Relaxed structures from a DFT study of Si substituting for Al at the metastable form of the coincidence interface of Al-terminated θ-CuAl2(001) with Ta-terminated WC-type TaN(0001)

They can include metastable forms and reference structures, such as a clean host or a free molecule. Learned potentials proposed many of the starting structures, and made any amorphous part.

A periodic cell (Al61Cu31N45SiTa60), relaxed in r2SCAN with the first 48 atoms held:
198
Lattice="6.0007 6.0007 0 -12.0015 6.0007 0 -0.606 -0.1212 23.9864" pbc="T T T"
Cu -1.66 2.664 0.039
Cu 0.031 4.351 0.043
Al -8.391 5.079 0.221
Al -3.814 6.517 0.208
Al -0.982 6.486 0.233
Al 1.763 6.913 0.218
Al -7.09 9.76 0.18
Al -3.794 3.675 0.252
Al -6.525 7.131 0.318
Al -4.448 9.22 0.32
Al 0.665 2.027 0.424
Al 2.387 4.179 0.419
Al 4.504 6.298 0.414
Al -0.2 8.895 1.339
N -9.244 5.205 20.308
N -4.458 6.418 20.344
N -7.236 7.208 20.335
N -5.248 9.198 20.336
N -0.849 2.811 20.407
N -3.647 3.6 20.357
N -6.449 4.395 20.377
N 1.171 4.793 20.398
N -1.64 5.608 20.356
N -12.043 5.995 20.354
N 3.167 6.791 20.399
N 0.359 7.603 20.383
N -10.034 8.004 20.353
N -2.434 8.411 20.378
N -8.046 10.007 20.364
Ta -4.007 1.992 21.831
Ta -2.058 4.021 21.84
Ta -4.83 4.807 21.794
Ta -7.667 5.622 21.779
Ta -0.032 5.969 21.827
Ta -10.415 6.375 21.762
Ta -2.847 6.792 21.793
Ta -8.406 8.381 21.798
Ta -3.663 9.628 21.781
Ta -6.42 10.367 21.802
Ta -1.217 1.165 21.878
Ta 0.796 3.179 21.876
Ta 2.786 5.175 21.927
Ta -5.641 7.603 21.858
Ta -0.816 8.777 21.917
Cu -6.507 4.689 23.848
Cu -2.725 8.471 23.845
Cu -11.469 5.581 23.948
Cu -9.609 7.434 23.943
Cu -5.798 10.902 1.941
Cu -2.829 1.999 1.971
Cu -5.299 5.325 2.047
Cu 0.635 5.536 1.98
Cu -8.256 8.464 1.959
Cu -2.615 8.032 2.06
Al -1.311 3.968 2.46
Al -9.702 6.334 2.539
Al -0.568 1.172 3.024
Al 1.463 3.234 3.022
Al -7.737 4.376 3.215
Al -4.563 9.181 3.245
Al -3.234 5.956 3.334
Al -6.519 7.233 3.259
Al -7.677 10.328 3.349
Al -4.55 3.209 3.363
Al 2.487 6.17 3.404
Al -0.518 7.289 3.403
Cu -2.498 2.268 4.341
Cu 0.385 5.178 4.338
Cu -8.647 8.111 4.308
Cu -5.516 11.246 4.315
Cu -5.579 5.227 4.388
Cu -2.573 8.236 4.446
Al -0.462 3.152 5.528
Al -4.607 7.255 5.499
Al -6.606 9.144 5.479
Al -6.57 3.203 5.594
Al 2.421 4.204 5.589
Al -3.449 4.295 5.635
Al -7.665 6.108 5.599
Al 4.431 6.182 5.572
Al -10.653 7.214 5.565
Al 1.374 7.302 5.647
Al -3.534 10.266 5.614
Al -1.647 6.232 5.698
Cu -2.495 2.206 6.716
Cu -5.516 5.226 6.741
Cu -8.663 8.147 6.739
Cu 0.412 5.215 6.752
Cu -5.61 11.21 6.787
Cu -2.635 8.294 6.973
Al -5.026 8.895 7.584
Al -7.752 10.241 7.817
Al -4.506 3.228 7.937
Al -0.497 7.405 7.872
Al -1.591 4.234 7.982
Al -3.495 6.26 8.011
Al -6.761 7.014 8.032
Al 1.341 3.267 8.148
Al -7.332 4.177 8.071
Al -9.578 6.116 8.067
Al 2.374 6.208 8.067
Al -0.472 1.1 8.245
Cu -2.548 2.221 9.04
Cu -5.349 5.213 9.141
Cu 0.155 5.494 9.131
Cu -3.409 9.67 9.12
Cu -8.561 8.275 9.171
Cu -5.68 10.709 9.2
Al 0.394 7.491 10.749
Al -7.801 10.089 10.717
Al -0.883 2.844 10.774
Al -3.703 3.594 10.755
Al -1.64 5.556 10.806
Al -4.357 6.507 10.821
Al -7.125 7.083 10.762
Al -10.272 7.893 10.805
Al -6.654 4.345 10.861
Al 1.402 4.61 10.86
Al -9.378 5.336 10.868
Al 3.212 6.746 10.866
Al -2.365 8.323 10.858
Cu -0.18 0.262 10.951
Si -5.085 9.203 10.973
Ta -4.044 1.986 13.091
Ta 0.763 3.194 13.104
Ta -2.042 3.992 13.085
Ta -4.836 4.794 13.098
Ta 2.789 5.191 13.101
Ta -7.639 5.606 13.085
Ta -0.022 5.979 13.127
Ta -10.43 6.408 13.14
Ta -2.819 6.785 13.119
Ta -5.624 7.6 13.081
Ta -8.429 8.41 13.075
Ta -0.822 8.782 13.102
Ta -3.612 9.6 13.134
Ta -6.41 10.407 13.105
Ta -1.236 1.207 13.156
N -0.847 2.814 14.589
N -3.65 3.602 14.567
N -6.441 4.402 14.564
N 1.171 4.798 14.58
N -9.238 5.21 14.58
N -1.635 5.601 14.576
N -12.046 6.01 14.585
N -4.441 6.406 14.567
N 3.155 6.802 14.586
N -7.24 7.216 14.552
N 0.359 7.592 14.579
N -10.036 8.017 14.571
N -2.428 8.394 14.58
N -5.233 9.209 14.566
N -8.031 10.003 14.563
Ta -1.24 1.202 16.03
Ta -4.038 1.997 16.018
Ta 0.764 3.203 16.024
Ta -2.039 3.999 16.017
Ta -4.836 4.798 16.007
Ta 2.765 5.2 16.024
Ta -7.633 5.602 16.003
Ta -0.033 5.996 16.022
Ta -10.436 6.405 16.014
Ta -2.834 6.797 16.016
Ta -5.634 7.601 16.002
Ta -8.434 8.404 16.002
Ta -0.833 8.798 16.018
Ta -3.631 9.6 16.011
Ta -6.435 10.403 16.01
N -0.84 2.805 17.484
N -3.64 3.599 17.471
N -6.438 4.399 17.464
N 1.163 4.802 17.484
N -9.237 5.203 17.453
N -1.637 5.601 17.474
N -12.045 6.006 17.468
N -4.44 6.402 17.461
N 3.16 6.802 17.485
N -7.238 7.205 17.452
N 0.362 7.602 17.478
N -10.041 8.01 17.464
N -2.433 8.402 17.468
N -5.24 9.202 17.456
N -8.042 10.007 17.466
Ta -1.239 1.202 18.946
Ta -4.038 1.996 18.935
Ta 0.762 3.201 18.943
Ta -2.038 3.999 18.931
Ta -4.839 4.798 18.916
Ta 2.763 5.2 18.946
Ta -7.635 5.598 18.901
Ta -0.034 6 18.936
Ta -10.44 6.403 18.902
Ta -2.836 6.801 18.918
Ta -5.638 7.6 18.909
Ta -8.437 8.403 18.91
Ta -0.835 8.799 18.94
Ta -3.635 9.598 18.904
Ta -6.44 10.401 18.913

A periodic cell (Al61Cu31N45SiTa60), relaxed in r2SCAN with the first 48 atoms held:
198
Lattice="6.0007 6.0007 0 -12.0015 6.0007 0 -0.606 -0.1212 23.9864" pbc="T T T"
Cu -1.66 2.664 0.039
Cu 0.031 4.351 0.043
Al -8.391 5.079 0.221
Al -3.814 6.517 0.208
Al -0.982 6.486 0.233
Al 1.763 6.913 0.218
Al -7.09 9.76 0.18
Al -3.794 3.675 0.252
Al -6.525 7.131 0.318
Al -4.448 9.22 0.32
Al 0.665 2.027 0.424
Al 2.387 4.179 0.419
Al 4.504 6.298 0.414
Al -0.2 8.895 1.339
N -9.244 5.205 20.308
N -4.458 6.418 20.344
N -7.236 7.208 20.335
N -5.248 9.198 20.336
N -0.849 2.811 20.407
N -3.647 3.6 20.357
N -6.449 4.395 20.377
N 1.171 4.793 20.398
N -1.64 5.608 20.356
N -12.043 5.995 20.354
N 3.167 6.791 20.399
N 0.359 7.603 20.383
N -10.034 8.004 20.353
N -2.434 8.411 20.378
N -8.046 10.007 20.364
Ta -4.007 1.992 21.831
Ta -2.058 4.021 21.84
Ta -4.83 4.807 21.794
Ta -7.667 5.622 21.779
Ta -0.032 5.969 21.827
Ta -10.415 6.375 21.762
Ta -2.847 6.792 21.793
Ta -8.406 8.381 21.798
Ta -3.663 9.628 21.781
Ta -6.42 10.367 21.802
Ta -1.217 1.165 21.878
Ta 0.796 3.179 21.876
Ta 2.786 5.175 21.927
Ta -5.641 7.603 21.858
Ta -0.816 8.777 21.917
Cu -6.507 4.689 23.848
Cu -2.725 8.471 23.845
Cu -11.469 5.581 23.948
Cu -9.609 7.434 23.943
Cu -5.769 10.877 1.94
Cu -2.816 1.988 1.962
Cu -5.269 5.308 2.05
Cu 0.664 5.51 1.988
Cu -8.227 8.44 1.967
Cu -2.579 8.024 2.069
Al -1.28 3.949 2.458
Al -9.664 6.321 2.554
Al -0.533 1.146 3.008
Al 1.51 3.202 3.046
Al -7.689 4.386 3.238
Al -3.205 5.957 3.335
Al -6.469 7.221 3.268
Al -4.516 9.164 3.256
Al -4.516 3.196 3.36
Al 2.538 6.145 3.387
Al -0.48 7.266 3.399
Al -7.627 10.295 3.362
Cu -2.444 2.256 4.319
Cu -8.568 8.098 4.343
Cu -5.449 11.239 4.301
Cu -5.508 5.224 4.403
Cu 0.45 5.162 4.351
Cu -2.521 8.229 4.462
Al -0.391 3.124 5.515
Al 4.477 6.158 5.54
Al -4.543 7.254 5.543
Al -6.53 9.131 5.492
Al -6.492 3.184 5.58
Al 2.495 4.172 5.618
Al -3.374 4.272 5.625
Al -10.56 7.207 5.563
Al 1.436 7.267 5.638
Al -3.465 10.255 5.631
Al -7.564 6.097 5.663
Al -1.589 6.215 5.697
Cu -2.412 2.172 6.694
Cu -5.551 11.192 6.733
Cu -5.424 5.205 6.762
Cu 0.474 5.189 6.761
Cu -8.547 8.122 6.803
Cu -2.586 8.287 6.989
Al -5.018 8.87 7.672
Al -7.686 10.241 7.839
Al -4.422 3.119 7.87
Al -0.464 7.376 7.867
Al -7.223 4.142 8.04
Al -1.524 4.202 7.967
Al -9.489 6.114 8.017
Al -3.431 6.257 8.047
Al -0.347 1.186 8.098
Al 2.421 6.191 8.084
Al 1.464 3.283 8.185
Al -6.62 6.911 8.264
Cu -2.44 2.177 9.019
Cu 0.178 5.493 9.139
Cu -3.314 9.753 9.066
Cu -5.593 10.887 9.101
Cu -5.172 4.999 9.156
Cu -8.468 8.225 9.265
Al -3.676 3.548 10.743
Al -7.83 10.186 10.717
Al 1.687 1.905 10.797
Al -0.891 2.854 10.787
Al -6.692 4.377 10.826
Al -9.444 5.355 10.846
Al -1.657 5.564 10.798
Al -4.412 6.459 10.819
Al 0.349 7.506 10.767
Al -2.412 8.325 10.842
Al -5.171 9.179 10.804
Al 1.382 4.619 10.885
Al 3.164 6.781 10.873
Si -7.185 7.124 10.927
Cu -0.193 0.228 10.967
Ta -4.06 1.989 13.09
Ta 0.751 3.196 13.113
Ta -2.054 3.997 13.085
Ta -4.847 4.786 13.098
Ta 2.777 5.197 13.11
Ta -7.652 5.612 13.076
Ta -0.038 5.981 13.132
Ta -10.442 6.412 13.136
Ta -2.837 6.784 13.106
Ta -5.638 7.603 13.071
Ta -8.447 8.42 13.062
Ta -0.838 8.787 13.092
Ta -3.626 9.601 13.126
Ta -6.421 10.404 13.107
Ta -1.249 1.21 13.155
N -7.252 7.218 14.543
N -0.857 2.816 14.591
N -3.659 3.603 14.566
N -6.453 4.403 14.559
N 1.161 4.801 14.585
N -9.246 5.21 14.573
N -1.647 5.604 14.576
N -12.054 6.012 14.58
N -4.451 6.404 14.561
N 3.145 6.806 14.589
N 0.346 7.595 14.577
N -10.045 8.02 14.572
N -2.44 8.397 14.569
N -5.241 9.208 14.563
N -8.04 10.007 14.564
Ta -1.247 1.205 16.03
Ta -4.047 1.999 16.019
Ta 0.757 3.205 16.026
Ta -2.047 4.001 16.018
Ta -4.845 4.799 16.005
Ta 2.757 5.202 16.026
Ta -7.641 5.603 15.999
Ta -0.042 5.999 16.023
Ta -10.443 6.406 16.012
Ta -2.843 6.798 16.012
Ta -5.642 7.602 15.998
Ta -8.441 8.405 16
Ta -0.842 8.799 16.013
Ta -3.639 9.601 16.005
Ta -6.442 10.404 16.008
N -7.243 7.206 17.449
N -0.846 2.806 17.484
N -3.646 3.601 17.471
N -6.445 4.4 17.461
N 1.158 4.803 17.486
N -9.242 5.204 17.45
N -1.644 5.602 17.473
N -12.049 6.007 17.467
N -4.446 6.404 17.458
N 3.155 6.803 17.486
N 0.356 7.603 17.477
N -10.045 8.011 17.463
N -2.439 8.402 17.465
N -5.244 9.203 17.454
N -8.046 10.007 17.465
Ta -1.241 1.202 18.945
Ta -4.041 1.997 18.935
Ta 0.759 3.201 18.944
Ta -2.041 4 18.93
Ta -4.842 4.799 18.915
Ta 2.761 5.2 18.947
Ta -7.638 5.598 18.9
Ta -0.037 6.001 18.935
Ta -10.442 6.403 18.901
Ta -2.839 6.801 18.916
Ta -5.64 7.601 18.908
Ta -8.44 8.403 18.91
Ta -0.839 8.8 18.938
Ta -3.637 9.599 18.902
Ta -6.442 10.401 18.912

A periodic cell (Al61Cu31N45SiTa60), relaxed in r2SCAN with the first 48 atoms held:
198
Lattice="6.0007 6.0007 0 -12.0015 6.0007 0 -0.606 -0.1212 23.9864" pbc="T T T"
Cu -1.66 2.664 0.039
Cu 0.031 4.351 0.043
Al -8.391 5.079 0.221
Al -3.814 6.517 0.208
Al -0.982 6.486 0.233
Al 1.763 6.913 0.218
Al -7.09 9.76 0.18
Al -3.794 3.675 0.252
Al -6.525 7.131 0.318
Al -4.448 9.22 0.32
Al 0.665 2.027 0.424
Al 2.387 4.179 0.419
Al 4.504 6.298 0.414
Al -0.2 8.895 1.339
N -9.244 5.205 20.308
N -4.458 6.418 20.344
N -7.236 7.208 20.335
N -5.248 9.198 20.336
N -0.849 2.811 20.407
N -3.647 3.6 20.357
N -6.449 4.395 20.377
N 1.171 4.793 20.398
N -1.64 5.608 20.356
N -12.043 5.995 20.354
N 3.167 6.791 20.399
N 0.359 7.603 20.383
N -10.034 8.004 20.353
N -2.434 8.411 20.378
N -8.046 10.007 20.364
Ta -4.007 1.992 21.831
Ta -2.058 4.021 21.84
Ta -4.83 4.807 21.794
Ta -7.667 5.622 21.779
Ta -0.032 5.969 21.827
Ta -10.415 6.375 21.762
Ta -2.847 6.792 21.793
Ta -8.406 8.381 21.798
Ta -3.663 9.628 21.781
Ta -6.42 10.367 21.802
Ta -1.217 1.165 21.878
Ta 0.796 3.179 21.876
Ta 2.786 5.175 21.927
Ta -5.641 7.603 21.858
Ta -0.816 8.777 21.917
Cu -6.507 4.689 23.848
Cu -2.725 8.471 23.845
Cu -11.469 5.581 23.948
Cu -9.609 7.434 23.943
Cu -5.777 10.912 1.936
Cu -2.845 2.044 1.96
Cu 0.654 5.546 1.985
Cu -8.261 8.497 1.972
Cu -5.312 5.372 2.053
Cu -2.599 8.076 2.072
Al -1.292 4 2.457
Al -9.672 6.381 2.535
Al -0.561 1.214 2.99
Al 1.483 3.263 3.065
Al -7.675 4.444 3.216
Al -3.223 6.022 3.341
Al -6.486 7.315 3.27
Al -4.514 9.243 3.271
Al -7.643 10.386 3.344
Al -4.546 3.272 3.368
Al 2.515 6.229 3.4
Al -0.494 7.321 3.407
Cu -2.45 2.36 4.31
Cu -5.445 11.345 4.284
Cu 0.436 5.245 4.351
Cu -5.529 5.322 4.407
Cu -8.568 8.227 4.357
Cu -2.522 8.313 4.461
Al -0.41 3.235 5.54
Al 4.497 6.3 5.544
Al -4.559 7.371 5.54
Al -6.539 9.273 5.513
Al -6.5 3.286 5.586
Al 2.508 4.343 5.62
Al -3.401 4.378 5.626
Al -10.555 7.332 5.561
Al 1.432 7.379 5.633
Al -3.46 10.355 5.617
Al -7.604 6.233 5.652
Al -1.603 6.304 5.714
Cu -2.449 2.315 6.695
Cu -5.526 11.337 6.718
Cu 0.467 5.309 6.757
Cu -5.429 5.351 6.76
Cu -8.569 8.327 6.811
Cu -2.571 8.375 6.979
Al -4.975 9.055 7.649
Al -4.454 3.296 7.92
Al -0.442 7.472 7.884
Al -7.586 10.406 7.943
Al -7.266 4.312 7.991
Al -1.516 4.319 8.005
Al -9.4 6.3 8.025
Al 2.476 6.277 7.996
Al -0.381 1.295 8.095
Al 1.425 3.378 8.129
Al -3.427 6.357 8.085
Al -6.687 7.153 8.092
Cu -2.492 2.271 9.024
Cu -3.247 9.695 9.098
Cu -5.293 11.122 9.073
Cu -5.311 5.237 9.152
Cu 0.278 5.575 9.155
Cu -8.501 8.486 9.331
Al -3.707 3.59 10.75
Al -10.402 7.749 10.713
Al -0.921 2.776 10.815
Al -6.666 4.304 10.831
Al 1.457 4.458 10.817
Al -1.614 5.532 10.78
Al 3.155 6.746 10.832
Al -7.081 7.024 10.764
Al 0.371 7.514 10.778
Al -5.202 9.235 10.795
Al -9.328 5.283 10.884
Al -4.353 6.494 10.859
Al -2.397 8.308 10.883
Si -7.856 10.162 10.915
Cu -0.27 0.067 10.993
Ta -8.458 8.381 13.041
Ta -4.049 1.969 13.087
Ta 0.746 3.165 13.098
Ta -2.048 3.981 13.085
Ta -4.841 4.778 13.101
Ta 2.758 5.172 13.11
Ta -7.642 5.588 13.086
Ta -0.03 5.96 13.117
Ta -10.453 6.375 13.13
Ta -2.82 6.769 13.119
Ta -5.632 7.591 13.081
Ta -0.826 8.769 13.109
Ta -3.629 9.578 13.142
Ta -6.432 10.372 13.122
Ta -1.255 1.182 13.159
N -7.253 7.204 14.545
N -0.857 2.795 14.585
N -3.656 3.59 14.567
N -6.448 4.391 14.566
N 1.159 4.78 14.579
N -9.248 5.192 14.577
N -1.637 5.588 14.577
N -12.06 5.99 14.586
N -4.446 6.393 14.565
N 3.142 6.788 14.589
N 0.353 7.577 14.576
N -10.048 7.995 14.562
N -2.435 8.384 14.579
N -5.242 9.193 14.576
N -8.052 9.982 14.558
Ta -1.248 1.19 16.03
Ta -4.045 1.987 16.019
Ta 0.756 3.189 16.021
Ta -2.044 3.988 16.017
Ta -4.842 4.788 16.007
Ta 2.755 5.187 16.025
Ta -7.641 5.592 16.001
Ta -0.039 5.985 16.021
Ta -10.445 6.391 16.011
Ta -2.839 6.787 16.016
Ta -5.642 7.59 16.001
Ta -8.444 8.39 15.996
Ta -0.838 8.788 16.018
Ta -3.638 9.589 16.012
Ta -6.445 10.389 16.014
N -0.845 2.796 17.483
N -3.644 3.592 17.471
N -6.443 4.392 17.463
N 1.157 4.793 17.484
N -9.242 5.196 17.453
N -1.641 5.593 17.473
N -12.05 5.997 17.468
N -4.445 6.396 17.46
N 3.154 6.794 17.486
N -7.244 7.197 17.45
N 0.358 7.594 17.478
N -10.046 8.001 17.461
N -2.437 8.394 17.468
N -5.245 9.194 17.457
N -8.049 9.996 17.465
Ta -1.242 1.197 18.946
Ta -4.041 1.992 18.935
Ta 0.759 3.196 18.942
Ta -2.04 3.995 18.93
Ta -4.841 4.794 18.916
Ta 2.76 5.195 18.946
Ta -7.638 5.594 18.901
Ta -0.036 5.996 18.935
Ta -10.443 6.399 18.901
Ta -2.838 6.797 18.918
Ta -5.64 7.596 18.909
Ta -8.441 8.398 18.909
Ta -0.837 8.795 18.94
Ta -3.637 9.595 18.904
Ta -6.443 10.396 18.913

A periodic cell (Al61Cu31N45SiTa60), relaxed in r2SCAN with the first 48 atoms held:
198
Lattice="6.0007 6.0007 0 -12.0015 6.0007 0 -0.606 -0.1212 23.9864" pbc="T T T"
Cu -1.66 2.664 0.039
Cu 0.031 4.351 0.043
Al -8.391 5.079 0.221
Al -3.814 6.517 0.208
Al -0.982 6.486 0.233
Al 1.763 6.913 0.218
Al -7.09 9.76 0.18
Al -3.794 3.675 0.252
Al -6.525 7.131 0.318
Al -4.448 9.22 0.32
Al 0.665 2.027 0.424
Al 2.387 4.179 0.419
Al 4.504 6.298 0.414
Al -0.2 8.895 1.339
N -9.244 5.205 20.308
N -4.458 6.418 20.344
N -7.236 7.208 20.335
N -5.248 9.198 20.336
N -0.849 2.811 20.407
N -3.647 3.6 20.357
N -6.449 4.395 20.377
N 1.171 4.793 20.398
N -1.64 5.608 20.356
N -12.043 5.995 20.354
N 3.167 6.791 20.399
N 0.359 7.603 20.383
N -10.034 8.004 20.353
N -2.434 8.411 20.378
N -8.046 10.007 20.364
Ta -4.007 1.992 21.831
Ta -2.058 4.021 21.84
Ta -4.83 4.807 21.794
Ta -7.667 5.622 21.779
Ta -0.032 5.969 21.827
Ta -10.415 6.375 21.762
Ta -2.847 6.792 21.793
Ta -8.406 8.381 21.798
Ta -3.663 9.628 21.781
Ta -6.42 10.367 21.802
Ta -1.217 1.165 21.878
Ta 0.796 3.179 21.876
Ta 2.786 5.175 21.927
Ta -5.641 7.603 21.858
Ta -0.816 8.777 21.917
Cu -6.507 4.689 23.848
Cu -2.725 8.471 23.845
Cu -11.469 5.581 23.948
Cu -9.609 7.434 23.943
Cu -5.787 10.893 1.933
Cu -2.826 1.977 1.968
Cu -5.289 5.328 2.043
Cu 0.631 5.525 1.99
Cu -8.253 8.455 1.955
Cu -2.599 8.033 2.062
Al -1.318 3.96 2.465
Al -9.695 6.335 2.545
Al -0.557 1.17 3.009
Al 1.463 3.228 3.032
Al -7.721 4.381 3.218
Al -4.549 9.174 3.242
Al -4.53 3.212 3.35
Al -3.226 5.964 3.329
Al -6.502 7.234 3.254
Al -7.665 10.316 3.334
Al 2.482 6.153 3.414
Al -0.501 7.289 3.413
Cu -2.492 2.251 4.329
Cu -8.623 8.113 4.305
Cu -5.502 11.247 4.292
Cu -5.554 5.231 4.385
Cu 0.387 5.171 4.364
Cu -2.557 8.235 4.446
Al -0.456 3.131 5.529
Al 4.426 6.156 5.53
Al -10.621 7.216 5.535
Al -4.591 7.268 5.512
Al -6.588 9.144 5.474
Al -6.541 3.198 5.582
Al 2.413 4.194 5.601
Al -3.434 4.27 5.621
Al -7.641 6.109 5.601
Al -3.519 10.267 5.604
Al -1.647 6.222 5.703
Al 1.37 7.263 5.672
Cu -2.49 2.15 6.698
Cu -5.491 5.227 6.737
Cu -8.631 8.148 6.737
Cu -5.604 11.22 6.726
Cu 0.399 5.196 6.81
Cu -2.617 8.31 6.963
Al -5.035 8.921 7.617
Al -7.777 10.295 7.794
Al -4.495 3.174 7.886
Al -1.615 4.168 7.918
Al -0.502 7.391 7.879
Al -9.548 6.129 8.034
Al -3.493 6.29 7.994
Al 1.342 3.249 8.14
Al -7.277 4.178 8.052
Al -6.729 6.996 8.067
Al -0.461 1.155 8.153
Al 2.251 6.205 8.204
Cu -2.548 2.215 9.036
Cu -5.259 5.124 9.135
Cu -3.353 9.708 9.069
Cu -5.647 10.85 9.095
Cu -8.553 8.302 9.164
Cu -0.071 5.475 9.253
Al -0.868 2.9 10.722
Al -3.677 3.619 10.745
Al -7.799 10.137 10.705
Al 1.448 4.607 10.824
Al -4.374 6.466 10.832
Al -7.151 7.097 10.787
Al 0.377 7.494 10.754
Al -10.277 7.879 10.794
Al -2.383 8.328 10.848
Al -5.146 9.16 10.821
Al -6.653 4.359 10.856
Al -9.397 5.312 10.864
Al 3.22 6.78 10.878
Cu -0.166 0.209 10.97
Si -1.628 5.577 11.026
Ta -1.235 1.219 13.147
Ta -4.044 1.994 13.085
Ta 0.765 3.199 13.102
Ta -2.037 3.99 13.093
Ta -4.838 4.789 13.114
Ta 2.787 5.198 13.104
Ta -7.64 5.603 13.085
Ta -0.018 5.983 13.13
Ta -10.431 6.407 13.135
Ta -2.83 6.792 13.129
Ta -5.628 7.598 13.077
Ta -8.433 8.415 13.073
Ta -0.823 8.783 13.106
Ta -3.618 9.597 13.138
Ta -6.413 10.403 13.11
N -0.844 2.819 14.59
N -3.649 3.603 14.573
N -6.445 4.401 14.566
N 1.173 4.798 14.583
N -9.242 5.208 14.579
N -1.636 5.603 14.576
N -12.047 6.012 14.58
N -4.443 6.405 14.572
N 3.157 6.806 14.584
N -7.244 7.217 14.551
N 0.359 7.596 14.582
N -10.036 8.02 14.569
N -2.43 8.397 14.582
N -5.236 9.209 14.569
N -8.033 10.007 14.564
Ta -1.239 1.204 16.028
Ta -4.038 1.998 16.02
Ta 0.765 3.205 16.024
Ta -2.038 4 16.022
Ta -4.838 4.798 16.011
Ta 2.765 5.202 16.024
Ta -7.636 5.603 16.002
Ta -0.033 5.998 16.024
Ta -10.438 6.406 16.012
Ta -2.835 6.798 16.02
Ta -5.637 7.602 16.003
Ta -8.435 8.405 16.001
Ta -0.834 8.798 16.019
Ta -3.634 9.6 16.011
Ta -6.437 10.404 16.01
N -0.84 2.805 17.484
N -3.641 3.6 17.473
N -6.44 4.399 17.465
N 1.163 4.803 17.485
N -9.238 5.204 17.453
N -1.637 5.601 17.475
N -12.045 6.007 17.467
N -4.442 6.403 17.463
N 3.16 6.803 17.485
N -7.239 7.205 17.452
N 0.362 7.603 17.479
N -10.041 8.011 17.463
N -2.434 8.402 17.469
N -5.241 9.203 17.457
N -8.043 10.008 17.466
Ta -1.239 1.202 18.945
Ta -4.038 1.996 18.936
Ta 0.761 3.201 18.944
Ta -2.038 3.999 18.932
Ta -4.839 4.798 18.918
Ta 2.763 5.2 18.946
Ta -7.636 5.598 18.901
Ta -0.034 6 18.936
Ta -10.44 6.404 18.902
Ta -2.836 6.801 18.919
Ta -5.638 7.601 18.909
Ta -8.438 8.403 18.91
Ta -0.836 8.799 18.941
Ta -3.635 9.599 18.904
Ta -6.44 10.402 18.913
